We ran DFT-r2SCAN on Ir2Co5NiGe4 (space group No. 42) and found that its density of states N(E) averaged over approximately EF ± 0.4 eV is 0.564 states/eV per atom, its DOS spin polarization near EF is -53.50 % and its maximum local spin moment is 1.628 μB.
We ran DFT-HSE06 on Ag8BC3 (space group No. 221) and found that its density of states N(E) averaged over approximately EF ± 0.4 eV is 0.411 states/eV per atom.
We ran DFT-HSE06 on TaNi2Si2 (space group No. 69) and found that its density of states N(E) averaged over approximately EF ± 0.4 eV is 0.288 states/eV per atom and its highest zone-center phonon frequency of the computed cell is 557.6 cm-1.
We ran DFT (LDA) on SrAuAg (space group No. 2) and found that its density of states N(E) averaged over approximately EF ± 0.4 eV is 0.356 states/eV per atom.
We ran WC on NbMo2Al9 (space group No. 69) and found that its density of states N(E) averaged over approximately EF ± 0.4 eV is 0.412 states/eV per atom.
We ran DFT-r2SCAN on TaV2Pd2 (space group No. 69) and found that its density of states N(E) averaged over approximately EF ± 0.4 eV is 0.914 states/eV per atom, its highest zone-center phonon frequency of the computed cell is 260.4 cm-1 and its enthalpy of mixing ΔH_mix from the I4/mmm end members Ta3Pd2 and V3Pd2 is 63.70 meV/atom.
We ran DFT-r2SCAN on Ta2Zr3VN6 (space group No. 187) and found that its density of states N(E) averaged over approximately EF ± 0.4 eV is 0.402 states/eV per atom.
When TaZrVN3 (space group No. 143) (same cell size and shape as TaNbVN3) is calculated with MS2, the density of states N(E) averaged over approximately EF ± 0.4 eV is 0.324 states/eV per atom.
When TaAl2 (space group No. 123) is calculated with DFT-PBEsol, the density of states N(E) averaged over approximately EF ± 0.4 eV is 0.636 states/eV per atom and the highest zone-center phonon frequency of the computed cell is 355.3 cm-1.
We ran DFT-PBEsol on Ti3Mo3C4N2 (space group P4mm) (on the lattice of Ti3Ta3C4N2) and found that its density of states N(E) averaged over approximately EF ± 0.4 eV is 0.501 states/eV per atom.
When HfSbBi (space group No. 129) is calculated with mBEEF, the density of states N(E) averaged over approximately EF ± 0.4 eV is 0.323 states/eV per atom.
We ran HSE12 on ordered TaSnS3.5Se0.5 (space group No. 156) and found that its density of states N(E) averaged over approximately EF ± 0.4 eV is 0.238 states/eV per atom.
When RhCd2 (space group P4/mmm) is calculated with HSE03, the density of states N(E) averaged over approximately EF ± 0.4 eV is 0.268 states/eV per atom, the isotropic shear modulus μ (Hill approximation) is 43.77 GPa, the Young's modulus E in the Hill approximation is 113.4 GPa, the highest zone-center phonon frequency of the computed cell is 222.1 cm-1, the VRH Poisson's ratio is 0.296 and the longitudinal sound velocity vl (polycrystalline) is 4.172 km/s.
We ran DFT-r2SCAN on ScHfNi2 (space group No. 65) and found that its density of states N(E) averaged over approximately EF ± 0.4 eV is 0.757 states/eV per atom and its highest zone-center phonon frequency of the computed cell is 238.2 cm-1.
We ran r2SCAN+D3(BJ)-ATM on Sc3WZn2 (space group No. 123) and found that its density of states N(E) averaged over approximately EF ± 0.4 eV is 1.022 states/eV per atom.
When Ca2Pt2Ga (space group No. 12) is calculated with BEEF-vdW, the density of states N(E) averaged over approximately EF ± 0.4 eV is 0.445 states/eV per atom.
We ran rVV10 on PbP (space group C2/m) and found that its density of states N(E) averaged over approximately EF ± 0.4 eV is 0.473 states/eV per atom.
When Ag10PtAu (space group No. 69) ((100) in-plane biaxial strain of +1.5%) is calculated with r2SCAN+SOC, the density of states N(E) averaged over approximately EF ± 0.4 eV is 0.277 states/eV per atom.
We ran HSE12s on V3CoIr2 (space group C2/m) and found that its density of states N(E) averaged over approximately EF ± 0.4 eV is 0.652 states/eV per atom and its highest zone-center phonon frequency of the computed cell is 285.6 cm-1.
We ran r2SCAN+rVV10 on NiCu2 (space group No. 63) (remark: doubtful: the average over energy may be far from the value at the Fermi level itself, and can even change the other way) and found that its density of states N(E) averaged over approximately EF ± 0.4 eV is 0.721 states/eV per atom.
We ran TM on C2Si3 (space group No. 8) and found that its density of states N(E) averaged over approximately EF ± 0.4 eV is 0.215 states/eV per atom.
When Y5AlSb6 (space group R3) is calculated with optB88-vdW, the density of states N(E) averaged over approximately EF ± 0.4 eV is 0.235 states/eV per atom.
When TiPdSi (space group No. 187) is calculated with LDA (VWN), the density of states N(E) averaged over approximately EF ± 0.4 eV is 0.634 states/eV per atom.
We ran BEEF-vdW on Zn4Hf4Bi3Sb (space group No. 107) and found that its density of states N(E) averaged over approximately EF ± 0.4 eV is 0.435 states/eV per atom.